Calculated properties

A (110) thin film of ScZrPtPd (≈9 Å thick, Pd → Ag substitution at the outermost Pd sites) was studied in HSE06, where its density of states within about 0.2 eV of the Fermi energy equals 0.668 states/eV per atom. Within HISS, Mg5Rh6Sn [Cmmm] is found to have a theoretical electronic band gap of 0.00 eV. Within PBEsol, CoRhNi6Cu6 [Pm] is found to have a formation energy per atom of 0.03 eV atom⁻¹. Within v2-sregTM, the (010) surface plane of RhAsTe [P21/c] (12.3 Å slab) (remark: doubtful: the gap is so narrow that the bands may be crossed or inverted) is found to have a theoretical electronic band gap of 0.10 eV. The (110) surface plane of Ba2SrGa [P4/mmm] (14.5 Å slab) was studied in MS-PBEl (remark: doubtful: it includes the strain energy of another functional's geometry), where its surface energy σ equals 0.37 J/m2. The (001) surface plane of TaTi2O6 [P42/mnm] (8.9 Å slab) was studied in HSE06, where its VBM depth below vacuum equals 4.74 eV. Within PBEsol, LuScV3O8 [Cm] is found to have a magnetic moment per atom of 0.38 μB per atom. A silicon-on-carbon substitution in MgSc2CSb [P2/m] (1 out of 6) was studied in r2SCAN, where its substitution energy E_sub equals 2.29 eV. A phosphorus-on-selenium substitution (next to 3 Cu and 1 Ge) in orthorhombic Cu2GeSe3 [Imm2] (1 out of 15) was studied in vdW-DF2, where its density of states within about 0.4 eV of the Fermi energy equals 0.248 states/eV per atom. Ca4RhPd3 [P4/mmm] was studied in SG4, where its density of states within about 0.4 eV of the Fermi energy equals 0.402 states/eV per atom. NaAcPb2Se4 [I-4m2] was studied in PBEsol, where its mean atomic volume equals 28.9 Å^3/atom. Within rSCAN, the (10-10) surface of Ga3As2Sb [P31m] (6.2 Å film) (remark: doubtful: it includes the strain energy of another functional's geometry) is found to have a surface energy σ of 0.56 J/m2. A lead-on-magnesium substitution in MgCu5 [F-43m] (1 out of 4) was studied in HSE06, where its substitution energy E_sub equals 0.75 eV. Within r2SCAN+D3(BJ)-ATM, D022 NbPd3 is found to have a density of states within about 0.4 eV of the Fermi energy of 0.472 states/eV per atom. Within r2SCAN, an iridium-on-germanium substitution in ZrGeO4 [C2/c] (1 out of 4) (remark: doubtful) is found to have a theoretical widest gap in the density of states around EF of 1.255 eV. Within LDA, a neutral Ga vacancy (site 1 of 3) in a sheet of InGa3Se4 (32-atom cell) (remark: doubtful) is found to have a net magnetic moment of the simulation cell (spin only) of 0.003 Bohr magnetons and a largest local spin magnetic moment μ_spin of 0.000 Bohr magnetons. Sc2ZrTaNi8Ga4 [Imm2] was studied in PET-OMat-S (machine-learned potential), where its mean atomic volume equals 14.4 Å^3/atom. The (110) surface of Ba5Ca [P4/mmm] (10.3 Å film) was studied in HSE06, where its theoretical electronic band gap equals 0.00 eV. The (010) surface plane of GaAl3BAs5 [Imm2] (7.7 Å slab) was studied in HSEsol, where its VBM depth below vacuum equals 5.42 eV. CdHg6ZnSe8 [P-42m] was studied in HISS, where its theoretical widest gap in the density of states around EF equals 0.617 eV and its theoretical E_LUMO − E_HOMO equals 0.617 eV. HfTi4Mo3Si8 [Pmm2] was studied in r2SCAN, where its density of states within about 0.4 eV of the Fermi energy equals 0.500 states/eV per atom. The (100) surface of In2Ga3As2Sb3 [Imm2] (6.5 Å film) was studied in rev-vdW-DF2 (remark: doubtful), where its vacuum work function equals 4.54 eV. Within MS-PBEl, In3AlSb3As [Pm] is found to have a formation energy per atom of -0.15 eV atom⁻¹. Within r2SCAN, a gallium-on-aluminum substitution (next to 6 Al, 6 Ni and 2 Pt) in PtNi2Al3 [Pmmm] (1 out of 12) is found to have a substitution energy E_sub of 0.73 eV. Sn2Ge3Te5 [Cm] was studied in HSE06 (remark: doubtful: it includes the strain energy of another functional's geometry), where its formation energy per atom equals -0.12 eV atom⁻¹. Within DD-r2SCANH, CdZn5Te6 [P3m1] is found to have a theoretical widest gap in the density of states around EF of 2.159 eV and a theoretical E_LUMO − E_HOMO of 2.159 eV. Within HSE06, MoW5Si2 [P-4m2] is found to have an incompressibility of 302 GPa. Within HSEsol, the (10-10) surface plane of Y2MnGa3 [P63/mmc] (9.5 Å slab) is found to have a magnetic moment per atom of 0.64 μB per atom. Within SCAN+rVV10, the (100) surface of Ta4Mo3 [C2/m] (10.1 Å film) is found to have a vacuum work function of 4.21 eV. Neutral antimony on the hafnium site in HfZrCSb [P63mc] (32 atoms per supercell) was studied in PBEsol, where its density of states within about 0.4 eV of the Fermi energy equals 0.459 states/eV per atom. A (110) thin film of Mg4AgIn5 (≈9 Å thick, In → Cd substitution at the outermost In sites) was studied in HSE06, where its theoretical electronic band gap equals 0.00 eV. A (110) film of MgZnTe2 (about 11 Å thick, with S for the outermost Te) was studied in GAM, where its EA equals 3.59 eV.